Q: What does DD-PBE0 on HSE06 geometries give for the O-F pair (O_N–F_i) in wurtzite gallium nitride (charge +1, spin 1/2, about C1 symmetry, nucleus: Ga with 4 N at 1.95 to 1.96 Å, 2.7 Å from the atom with the most spin) (remark: this charge is never the stable one; the isotropic part lacks core polarization)?
A: The ⁶⁹Ga isotropic hyperfine coupling is -22.7 MHz and the b(⁶⁹Ga) (axial hf term, A∥ = a + 2b) is 0.68 MHz.

Task: estimate the DD-PBE0 on HSE06 geometries result for Mn incorporated on the Ga sublattice in beta-gallium(III) oxide in No. 12 (charge 0, spin 2, on the Ga site with 6 O at a mean 2.00 Å, about C1 symmetry, nucleus: Ga with 6 O at 1.94 to 2.07 Å, 3.06 Å from the atom with the most spin, mean of 2 alike) (remark: the isotropic part lacks core polarization).
Answer: ⁶⁹Ga isotropic hyperfine coupling 9.18 MHz and b(⁶⁹Ga) (axial hf term, A∥ = a + 2b) 0.79 MHz